Simulation summary

Calculations on cubic Sr2GaTiO6 (Fm-3m) with r2SCAN yield a ⟨V_Bader⟩(Sr) of 15.5 Å^3, a ⟨V_Bader⟩(Ga) of 6.6 Å^3, a ⟨V_Bader⟩(Ti) of 6.6 Å^3 and a ⟨V_Bader⟩(O) of 12.5 Å^3.

With r2SCAN, we obtain for tetragonal ThNiAs (I4_1md) a product of resistivity and electron mean free path along the least favourable axis of 35.6 ×10⁻¹⁶ Ω m².

Calculations on C15H13Cl2N3O5 (Cc) with HSE06 yield a calculated E_gap of 3.62 eV.

Calculations on orthorhombic Mg6Cu2Al (Immm) with r2SCAN yield an unscreened free-electron (Drude) plasma energy of 4.73 eV, a lowest plasmon energy ħω_pl of 11.55 eV, a −ε1/ε2 at 633 nm of 1.7, a total solar absorptance of an opaque surface of 17 %, a daylight transmittance of a 10 nm film of 20 % and a spectral width of the hyperbolic regime of 0.00 eV.

With r2SCAN+rVV10, we obtain for tetragonal CoIn2Se4 (I-4) an asymptotic Curie temperature of -75 K.

Calculations on cubic Cs2MgPuBr6 (Fm-3m) with r2SCAN+rVV10 yield a density-of-states mass of conduction electrons of 0.17 m0, an effective density of states at the conduction band edge at room temperature of 1.7e+18 per cm³, a ΔE to next CB (same spin) of 0.40 eV, an E_CBM(opposite spin) − E_CBM of 0.31 eV, a hole mass of 26 m0 and a mh* (DOS) of 12 m0.

Calculations on monoclinic Cd[B(OH)4]2·2H2O (P2/c) with r2SCAN+rVV10 shifted to the HSE06 gap yield a lowest photon energy with direct absorption coefficient α_dir ≥ 1 μm⁻¹ of 6.83 eV, a calculated blueshift of the absorption onset from the bandgap of 0.33 eV, a lowest photon energy with direct absorption coefficient α_dir ≥ 10 μm⁻¹ of 7.57 eV, an α at 589 nm (direct transitions only) of 0.00 per μm and an ideal solar conversion efficiency of a 0.5 micron thick PV cell without phonon-assisted absorption of 0.0 %.

Calculations on monoclinic TlVPS5 (C2/m) with r2SCAN yield a zz component of the Tl electric-field-gradient tensor in its principal axis system of -5.92 ×10²¹ V/m², a (Vxx − Vyy)/Vzz at the Tl site of 0.44, a zz component of the V electric-field-gradient tensor in its principal axis system of -5.05 ×10²¹ V/m², a (Vxx − Vyy)/Vzz at the V site of 0.04, an absolute value of eQV_zz/h at the vanadium nucleus of 6.35 MHz and a highest NQR transition frequency for V of 1.36 MHz.

Calculations on triclinic C24H18BrCo2KO8 (P-1) with r2SCAN+rVV10 yield a volume per atom of 10.1 Å³/atom.

With HSE06, we obtain for orthorhombic RbKMgH4 (Cmcm) a calculated smallest direct band-gap energy Eg,dir of 4.71 eV and a calculated band-gap energy (incl. SOC) of 4.38 eV.

With r2SCAN, we obtain for orthorhombic ScAu6Zn5 (Cmmm) an interband ε2 at 0.5 eV of 100, an interband ε2 at 0.75 eV of 60, an interband ε2 at 1 eV of 57, an interband ε2 at 1.25 eV of 46, an interband ε2 at 1.5 eV of 35 and an interband ε2 at 2 eV of 21.

Calculations on Sc5InSi2 (I4/mcm) with r2SCAN yield a mean net atomic charge of Sc from Bader analysis of 1.36 e, a mean net atomic charge of In from Bader analysis of -2.55 e and a mean net atomic charge of Si from Bader analysis of -2.12 e.

With r2SCAN shifted to the HSE06 gap with spin–orbit coupling, we obtain for SrBeTh2N4 (Cmcm) a calculated blueshift of the absorption onset from the bandgap of 0.90 eV, a lowest photon energy with direct absorption coefficient α_dir ≥ 10 μm⁻¹ of 3.41 eV, an α at 589 nm (direct transitions only) of 0.00 per μm and an ideal solar conversion efficiency of a 0.5 micron thick PV cell without phonon-assisted absorption of 8.2 %.

Calculations on monoclinic K5TcO6 (C2/m) with r2SCAN yield an energy above the ground-state hull of 0.0 meV/atom, a cohesive energy (E_coh) of 3.97 eV atom⁻¹ and a mass density of 3.28 g cm⁻³.

Calculations on monoclinic SrPd7Sn2P2 (C2/m) with r2SCAN yield a ⟨V_Bader⟩(Sr) of 19.1 Å^3, a ⟨V_Bader⟩(Pd) of 19.6 Å^3, a ⟨V_Bader⟩(Sn) of 19.6 Å^3 and a ⟨V_Bader⟩(P) of 15.8 Å^3.

Calculations on monoclinic ordered Tl2Te0.5Se0.5 (P2_1/m) with r2SCAN+rVV10 yield a mean net atomic charge of Tl from Bader analysis of 0.40 e, a mean net atomic charge of Te from Bader analysis of -0.72 e and a mean net atomic charge of Se from Bader analysis of -0.89 e.

With r2SCAN, we obtain for hexagonal AuInO2 (P6_3/mmc) a volume per atom of 14.8 Å³/atom.

With r2SCAN, we obtain for cubic CaY12Ni6 (Im-3) a zz component of the Ca electric-field-gradient tensor in its principal axis system of 0.00 ×10²¹ V/m², a zz component of the Y electric-field-gradient tensor in its principal axis system of -4.83 ×10²¹ V/m², a (Vxx − Vyy)/Vzz at the Y site of 0.28, a zz component of the Ni electric-field-gradient tensor in its principal axis system of 7.07 ×10²¹ V/m², a (Vxx − Vyy)/Vzz at the Ni site of 0.49 and an absolute value of eQV_zz/h at the nickel nucleus of 27.7 MHz.

Calculations on monoclinic Sr8AuN2 (C2/m) with r2SCAN+rVV10 yield a ⟨V_Bader⟩(Sr) of 44.2 Å^3, a ⟨V_Bader⟩(Au) of 59.7 Å^3 and a ⟨V_Bader⟩(N) of 29.6 Å^3.

With r2SCAN, we obtain for CuAl2 (Pnma) a product of resistivity and electron mean free path along the least favourable axis of 16.3 ×10⁻¹⁶ Ω m².

Calculations on rhombohedral Ti6V7 (R-3m) with r2SCAN yield an intraband plasma frequency of 2.32 eV, an rms band velocity at the Fermi level of 1.38 ×10⁵ m/s, a λ × ρ0 of 13.6 ×10⁻¹⁶ Ω m², a lowest plasma frequency ωp of 1.59 eV, a maximum plasma frequency of 2.61 eV and a ρλ along the most favorable axis of 11.2 ×10⁻¹⁶ Ω m².

With HSE06, we obtain for monoclinic Cs2Er2PaS6 (C2/m) (remark: 4f levels left out) a calculated E_gap of 1.96 eV.

With r2SCAN shifted to the HSE06 gap, we obtain for monoclinic CsRb3Cd2Pb2 (Pm) a refractive index for 589 nm light polarised at an angle of 49° to the a-axis of 3.82, an index of refraction along b at a wavelength of 589 nm of 3.94 and an index of refraction at 589 nm for light polarized 33° from the c-axis of 2.20.

Calculations on Th2CBr3 (C2/m) with r2SCAN+rVV10 yield a NN Th–C separation of 2.36 Å and a NN Th–Br separation of 3.01 Å.